Simulation summary

Q: What does SevenNet-0 (machine-learned potential) give for Ge<sub>2</sub>O<sub>6</sub>ScTa [Pmm2, orthorhombic]?
A: The minimum optical phonon frequency ω<sub>min</sub> at the Γ point (imaginary modes negative) is -232.6 1/cm.